| compound | symmetry | case | functional | remark | result |
|---|---|---|---|---|---|
| ordered PtCoSi0.5Ge0.5 | #99 | substitutional Al impurity at the Si site (AlSi), 1 out of 4 | DFT (PBEsol) | - | mean density of states in a window of roughly ±0.4 eV centred on EF 0.984 states/eV per atom; spin polarisation in the vicinity of the Fermi level -17.83 %; total magnetic moment per cell 1.766 μB; maximum site-projected spin moment 0.309 μB |
| MoNiAu2 | #99 | substitutional Ag impurity at the Au site (AgAu) (next to 8 Au and 4 Mo), 1 out of 16 | TM | doubtful: the cells may differ in a second way, such as a distortion that only some of them made, so their differences needn't come from the stated change | mean density of states in a window of roughly ±0.4 eV centred on EF 0.658 states/eV per atom |
| VPt12Pd3 | #123 | substitutional Au impurity at the Pt site (Au_Pt) (site 3 of 5), doped with 4.17% gold | r2SCAN meta-GGA | - | mean density of states in a window of roughly ±0.4 eV centred on EF 1.288 states/eV per atom |
| ordered Si0.5Sn0.5 | #53 | substitutional Al impurity at the Sn site (AlSn), 1 out of 16 | HSE06 hybrid DFT | - | mean density of states in a window of roughly ±0.4 eV centred on EF 0.070 states/eV per atom |